DFT results

With RPBE on r2SCAN+rVV10 geometries, we obtain for the TiN/AlN/TiN stack in short circuit ((0001)-oriented wurtzite film, Ti-terminated (111) electrodes) (8 cation planes thick, rock-salt TiN strained to fit the film, abrupt single-domain model, with 1 N added for each outermost cation at its top interface, at the bottom electrode) (remark: the same calculation in r2SCAN+rVV10 missed its lab check; an electrode reconstructed; includes any change in the interface's bonding) an electron barrier change ΔΦ_n upon polarization switching (away from the electrode minus toward it) of -0.41 eV.
With RPBE on r2SCAN+rVV10 geometries, we obtain for the NbN/Al0.86Sc0.14N/NbN stack in short circuit ((0001)-oriented wurtzite film, N-terminated (111) electrodes) (8-cation-layer film, minority cations ordered in zigzag chains, rocksalt NbN electrodes strained to the film lattice, monodomain) (remark: the same calculation in r2SCAN+rVV10 missed its lab check; an electrode reconstructed; an interface reacted; includes any change in the interface's bonding) an electron barrier change ΔΦ_n upon polarization switching (away from the electrode minus toward it) of 0.56 eV.